DFT results

We ran DFT (r2SCAN) on Ni substituting for Cu at the Σ5 (310)[001] symmetric tilt grain boundary in θ-CuAl2 (substituting for Cu 2.0 Å from the boundary plane, one solute atom per 0.91 nm²) (remark: not checked against measurements) and found that its bulk-to-segregation-site energy difference for the solute, substitutional in bulk CuAl2 as reference (negative = exothermic segregation) is -0.05 eV.
When Co substituting for Al at the coincidence interface of Al-terminated θ-CuAl2(001) with Ta-terminated WC-type TaN(0001) (one solute atom per 1.08 nm², matched at 3:15 surface cells, rotated by 15°, TaN strained by 0.1% and -3.7%) is calculated with RPBE (remark: not checked against measurements; an idealized interface, with no sites tried inside the TaN; a lower, rearranged form isn't counted), the E_seg at the most stable segregation site, relative to a substitutional site in bulk CuAl2 (negative if bound) is -0.84 eV.